Calculated properties

crystal & space group & case & theory & remark & result \\
\hline
C & #227 & nickel in an interstitial position (Ni_{i}), in the lowest-energy configuration along its migration path & DFT-r2SCAN & this method missed its lab check & lowest eigenvalue of the elastic dipole tensor in charge state 0 (positive for lattice expansion) 26.0 eV; second-largest principal component of the elastic dipole tensor for charge state 0 (positive if the defect expands the lattice) 53.6 eV; largest principal value of the elastic dipole tensor in charge state 0 (positive for lattice expansion) 53.6 eV \\
oxidation of the Si–Sn bond in the SiGeSn cluster model Si(OH)3-SnH3 by H2O2 in aqueous solution & - & 3 extra explicit H2O, [etchant] = 1 M, multistep oxidation pathway & PBE0-D3(BJ)/SMD//B3LYP-D4 & this method missed its lab check & ΔG of the reactant complex vs. separated reactants (25 °C) 18.2 kJ/mol; free energy of intermediate 1 (adduct) at 25 °C with respect to the separated reactants 57.5 kJ/mol; ΔG_TS2 (Si-Sn breaking + H transfer, T = 25 °C, relative to the free reactants) 62.9 kJ/mol; G_rel of intermediate 2 after bond scission and attachment of a new group to the center (25 °C, reference: separated reactants) 31.1 kJ/mol; Gibbs energy of the third transition state relative to the separated reactants (Sn-O forms, O-O breaks and H transfer, 25 °C) 60.3 kJ/mol; Gibbs free energy of the product complex relative to the separated reactants at 25 °C -442.0 kJ/mol \\
heavily hafnium-doped In2O3 (Ia-3) with 6.25% indium-site substitution (1.9×10²¹ cm⁻³) & - & neutral dopants periodically arranged on sites of symmetry 2 with 6-fold oxygen coordination, undoped lattice constants from r2SCAN, SOC omitted & DFT-r2SCAN & not checked against measurements; another form is close in energy, and other methods may prefer it & change in energy with doping of the lowest level arising from valence band edge splitting -0.148 eV; share of the valence-band-edge spectral weight in the lowest split level 33 %; shift of the second-lowest VBM sublevel (doped − undoped) -0.065 eV; spectral weight in the next-to-lowest level arising from valence band edge splitting 56 % \\
CH2OH adsorbed on Si/Ti-terminated C54-TiSi2(131) (axes a < b < c) & - & - & rev-vdW-DF2 & - & nearest surface Si distance from adsorbate C 1.96 Å; nearest surface Ti distance from adsorbate O 2.13 Å; C–H bond distance in the adsorbate 1.10 Å; C–O bond distance in the adsorbate 1.49 Å; O–H bond distance in the adsorbate 0.97 Å \\
ligand-transfer intermediate in the gas-phase reaction MoOF4 + Al(CH3)3 → MoO(CH3)F3 + Al(CH3)2F & - & singlet state, old and new bonds both present & ωB97X-V & - & distance between the Mo and F atoms whose bond is broken in the reaction 2.04 Å; Mo-F Mayer bond order (bond broken by the reaction) 0.41; distance between the Al and C atoms whose bond is broken in the reaction 2.11 Å; Al-C Mayer bond order (bond broken by the reaction) 0.55; r(Mo–C) for the bond made in the reaction 2.47 Å; Mo-C Mayer bond order (bond formed by the reaction) 0.60 \\
Rh(CO)3⁻ + SiH3 channel of dissociative attachment to Rh(SiH3)(CO)3 in the gas phase & - & - & r2SCAN-D4//ωB97X-D3(BJ) & not checked against measurements & 0 K thermochemical limit for the reaction 0.18 eV \\
MoH* on Si-terminated Mo5Si3(110) & - & - & rev-vdW-DF2 & - & total net Bader charge summed over the adsorbate atoms -0.20 e; adsorption-induced work function change at a coverage of one adsorbate per 1.01 nm² -0.37 eV; top harmonic vibrational frequency of the adsorbed species 1363 cm⁻¹ \\
zinc blende Ge0.5Si0.5 & - & oxygen in an interstitial position (O_{i}), ordered structure, neutral charge state & DFT-r2SCAN & rough, as an atom is too loosely held to be harmonic & O self-force constant along the softest principal axis 0.8 eV/Å²; intermediate principal on-site spring constant k_mid of oxygen 3.9 eV/Å²; on-site force constant of O along the stiffest direction 53.3 eV/Å² \\
asymmetric 93° grain boundary (-1 -1 0)/(4 0 1) in C49 ZrSi2 & - & - & RPBE & not checked against measurements & GBE 1.17 J/m² \\
CHF3(ads) on a-InGaZnO4, OH site density 6.9 /nm² & - & adsorbed without dissociation, 0.86/nm² & ωB97M-V//r2SCAN+rVV10 & not checked against measurements; one small patch, and a learned potential made the glass; the surface is metastable, as it has a lower form & adsorbate binding energy Eb (more negative = stronger binding) -0.50 eV \\
the gas-phase dissociation SeH(NMe2)⁻ (in loosely held pieces) → SeH + NMe2⁻ & - & - & ωB97M-V//ωB97X-D3(BJ) & not checked against measurements & reaction energy for dissociation at 0 K 1.97 eV \\
monoclinic P21/c HfO2 with 6.25% cation-site La doping and 1.56% of O sites vacant for charge compensation & - & in-plane lattice fixed to the polar phase's (001) plane at +2% biaxial strain, most stable orientation of this phase, one Hf30La2O63 special quasirandom structure & r2SCAN+rVV10 & not checked against measurements & theoretical energy band gap (counting any defect levels) 4.0 eV \\
Al(CH3CH(CH3)O)(C2H5) adsorbed on Al-terminated Al3Ti(110) & - & - & RPBE//rev-vdW-DF2 & the same calculation in rev-vdW-DF2 missed its lab check & energy of formation from Al(s), CH4(g), H2O(g) and H2(g) 2.66 eV \\
sulfur-doped GaAs (F-43m) with a dopant concentration of 8.1×10²⁰ atoms/cm³ (3.7% of the arsenic replaced) & - & without spin-orbit coupling, periodic arrangement of neutral dopant atoms, undoped bulk r2SCAN cell dimensions & DFT-r2SCAN & not checked against measurements & L-valley offset from the conduction band edge in the undoped material 0.410 eV; change in L-valley energy upon doping, measured from the conduction band edge 0.102 eV \\
surface reaction SiH2N(C(CH3)(NCH(CH3)2))(CH(CH3)2)(ads) → SiHN(C(CH3)(NCH(CH3)2))(CH(CH3)2)(ads) + H(ads) on CoSi2(110) with Co/Si termination & - & - & RPBE//rev-vdW-DF2 & - & Ea from the adsorbed reactant 0.15 eV \\
amorphous In-Zn oxide (In:Zn = 1:1) & - & O atom (bonded to 2 In and 3 Zn; 3.18 Å from the defect) at an O vacancy holding one H (charge -1; as H on metal; the missing O was bonded to 2 In and 1 Zn; nearest metals In at 1.6 Å, In at 1.8 Å, Zn at 2.3 Å, In at 3.2 Å and In at 3.3 Å) & DFT-r2SCAN & not checked against measurements; a learned potential made the glass; the structure isn't a minimum in HSE06; it may ionize in a larger cell; metals trap two of the electrons, and in HSE06 such forms are almost never as stable as charge +1; without the cell's charged background, about 0.2 eV higher per unit of positive charge; with the core hole its sign may differ & initial-state chemical shift of the O 1s binding energy from its mean in the defect-free film 0.07 eV; initial-state O 1s core-level binding energy shift relative to the same atom in the defect-free structure 0.03 eV \\
cleavage of the Si-N bond in Si(NH2)3-N(SiH3)2 (Si3N4 cluster model) by aqueous F⁻ in the presence of NH4⁺ & - & 3 additional explicit water molecules, 1 M preassociated etchant, associative pathway & ωB97M-V/C-PCM//B3LYP-D4 & this method missed its lab check; the change with temperature is unreliable; probably overstates the barrier, as another protonated group would leave first; ωB97M-V's Si-N barriers are far below those from measured etch rates & log₁₀(k_TST/s⁻¹) per bond (80 °C, [preassociated etchant] = 1 M) 1.9 \\
amorphous Al2O3 surface with an OH density of 7.2 nm⁻² & - & reaction SiH4 → SiH3* + H*, supercell area 1.11 nm², p_gas = 10 Pa & transition-state theory on rev-vdW-DF2//r2SCAN+rVV10 & this method missed its lab check on sticking probabilities; includes a surface proton's move; one patch of a glass that a learned potential made; the product can fall back, so it assumes a further step that takes 1 s; the slab has a lower form; with estimated vibrations & log10 of the net rate per site in s⁻¹ at 150 °C, ignoring competing reactions -17.9; log10 of the net rate per site in s⁻¹ at 250 °C, ignoring competing reactions -17.2; log10 of the net rate per site in s⁻¹ at 350 °C, ignoring competing reactions -16.6; log10 of the net rate per site in s⁻¹ at 450 °C, ignoring competing reactions -16.2 \\
zircon (ZrSiO4) & - & oxygen vacancy (VO), charge -1, spin 1/2, about Cs symmetry, nucleus: Zr with 7 O at 2.11 to 2.29 Å, 3.56 Å from the atom with the most spin & DD-PBE0 on HSE06 geometries & - & site spin magnetisation (Voronoi-cell integration) 0.018 electrons \\
wurtzite ZnO & P63mc & Zr on Zn's site, in its lowest form at each charge & DD-r2SCAN & not checked against measurements & minimum principal component of the elastic dipole tensor, charge state +2, Fermi level at the valence band maximum (positive for expansion) 7.9 eV; elastic dipole tensor, middle principal component, q = +2, EF at VBM, positive if the defect expands the lattice 14.2 eV; highest principal component of the elastic dipole tensor, P_max (charge state +2, Fermi level at the valence band maximum, positive for expansion of the host) 14.2 eV \\
gaseous [Sc(OEt)3]2 & - & - & PBE0-D3(BJ) & - & minimum Sc-O distance from the central atom to a ligand 1.870 Å; longest center-to-ligand Sc-O distance 2.079 Å; intrinsic atomic orbital charge on the central Sc 1.38 e; central-atom Sc charge from Bader charge analysis 2.11 e; central atom–central atom distance 3.194 Å \\
5-layer stack of WSe2 in AbA CaC AcA BaB AbA stacking & - & atomic planes listed from the bottom, A/B/C for anions and a/b/c for cations & r2SCAN+rVV10 & not checked against measurements & average electrostatic potential at the atoms of layer 2 relative to those of layer 1 (layers numbered from the bottom) 53.8 mV; net electron transfer from layer 1 to the overlying layer 2 -1.49 ×10¹² cm⁻²; average electrostatic potential at the atoms of layer 3 relative to those of layer 2 (layers numbered from the bottom) 1.3 mV; net electron transfer from layer 2 to the overlying layer 3 0.03 ×10¹² cm⁻²; average electrostatic potential at the atoms of layer 4 relative to those of layer 3 (layers numbered from the bottom) 47.2 mV; net electron transfer from layer 3 to the overlying layer 4 -1.44 ×10¹² cm⁻² \\
one H2S molecule on free-standing monolayer h-BN with a four-atom hole (one N and its three neighbours) whose 6 rim atoms are replaced by O & - & - & HSE06-D3(BJ) on r2SCAN+rVV10 geometries & r2SCAN+rVV10 missed its lab check on the few such cases measured; partly strain, at r2SCAN+rVV10's lattice constant & permeation TS energy (gas-phase reference) 2.29 eV; permeation barrier height E(TS) − E(physisorbed) 2.61 eV \\
clean (0001) surface of ruthenium & - & reaction Hf(NMe2)4 → C8H23HfN4* + H* (by C-H scission; Hf(NMe2)4 = tetrakis(dimethylamido)hafnium) at a full inhibitor layer of ethanethiol (bound by EtSH → C2H5S* + ½ H2; 6.3 per nm²), less one molecule per cell,, surface cell area 1.57 nm² & rev-vdW-DF2//r2SCAN+rVV10 & not checked against measurements; a product has no bond to the surface, and might desorb & ΔE_rxn (separated reactants → adsorbed products) 0.68 eV \\
an isolated pair of neutral Ti and Zr atoms & - & lowest electronic state found, relative to the separate atoms & scalar-relativistic r2SCAN & not checked against measurements; r2SCAN's free Ti atom has a configuration that isn't the lowest in CCSD(T); r2SCAN's free Zr atom has a configuration that isn't the lowest in CCSD(T) & interatomic potential at 1.5 Å 7.535 eV; interatomic potential at 1.6 Å 3.129 eV; interatomic potential at 1.8 Å -0.867 eV; interatomic potential at 2 Å -1.998 eV \\
diamond cubic Si & Fd-3m & B on Si's site next to interstitial C, charge 0, spin 1/2, about C2v symmetry, nucleus: Si with 4 Si at 2.34 to 2.36 Å, 4.55 Å from the atom with the most spin, mean of 4 alike & DFT-HSE06 & - & site spin magnetisation (Voronoi-cell integration) 0.012 electrons; local p-channel spin population (PAW-sphere projection) 0.003 electrons; integrated d spin density inside the atomic PAW sphere 0.001 electrons \\
sinoite (Si2N2O) & - & silicon vacancy (VSi), total magnetization (μB): 0 for q = 0, 1 for q = -1, metastable minimum for q = 0 & DFT-HSE06 & a lower electronic state was found; one charge is never the lowest (negative U); such barriers missed their lab check, and real ones can be far lower & nonradiative hole capture barrier in the Marcus approximation, charge state -1 before capture 0.05 eV \\
splitting of chemisorbed CH2NH into adsorbed CHNH and a hydrogen adatom on Si-terminated TaSi2(10-12) & - & - & harmonic transition-state theory on r2SCAN+rVV10//rev-vdW-DF2 & the same calculation in rev-vdW-DF2 missed its lab check on barriers; the surface itself rearranges & log10 kf(200 °C) in s⁻¹ 5.2; log10 kf(300 °C) in s⁻¹ 6.5; log10 kf(400 °C) in s⁻¹ 7.5 \\
gaseous Si(NH2)(OMe) & - & name: amido(methoxo)silicon & binary-encounter-Bethe (BEB) theory on Hartree-Fock orbitals with an ωB97M-V threshold & not checked against measurements & total electron-impact ionization cross section Q_ion(10 eV) 0.240 Å²; total electron-impact ionization cross section Q_ion(12 eV) 0.750 Å²; total electron-impact ionization cross section Q_ion(15 eV) 1.79 Å²; total electron-impact ionization cross section Q_ion(20 eV) 3.72 Å²; total electron-impact ionization cross section Q_ion(30 eV) 6.77 Å²; total electron-impact ionization cross section Q_ion(50 eV) 9.32 Å² \\
equilibrium in water between reactants [VOF2(H2O)3]⁺ + HF and products [VOF2(HF)(H2O)2]⁺ + H2O & - & - & PBE0-D3(BJ)/SMD//B3LYP-D4 with no outer waters & not checked against measurements, and ωB97M-V/SMD's mean absolute error on binding constants is 8.1 log units & decadic logarithm of Keq at 25 °C -4.4 \\
β1-NiZn & - & - & RPBE + Boltzmann transport with electron-phonon scattering & the same calculation in r2SCAN missed its lab check & ρa(295 K), phonon-limited 5.72 micro-ohm cm; ρc(295 K), phonon-limited 2.77 micro-ohm cm; 295 K lattice-scattering resistivity ρph (harmonic mean over the three principal axes) 4.22 micro-ohm cm; electron mean free path λ at 295 K, from the ρλ product and the phonon-limited resistivity 24.2 nm \\
dissociative ionization of gas-phase IrH2Cl2 by electron impact to give IrHCl2⁺ + H + 2e⁻ & - & - & PBE0-D3(BJ)//ωB97X-D3(BJ) & not checked against measurements & 0 K thermochemical limit for the reaction 12.23 eV \\